Compound  Space group  Functional  Interband ε2 at 3 eV  Interband ε2 at 5 eV
tetragonal Ag9 Mg1 Zn2  P4/mmm  DFT (r2SCAN)  4.6  3.4